First-principles data

hydroxylated monoclinic HfO2(001), with 7.6 bridging OH per nm², C atom (in C3H8HfN; bonded to 3 H and C) of the adsorbed product of the step O-H* + (O)2Hf(NEtMe)2* → (O)3Hf(NEtMe)* + HNEtMe (earlier: Hf(NEtMe)4 binds at O-H and loses NEtMe as HNEtMe, then the grafted group loses NEtMe as HNEtMe to another O-H), coverage 0.95 per nm² by HSE06 ΔSCF on r2SCAN+rVV10 geometries (remark: not checked against measurements; the product may have lower forms) => core-level C 1s binding-energy shift (relative to C bonded to 3 H and C in gaseous Hf(NEtMe)4) -0.05 eV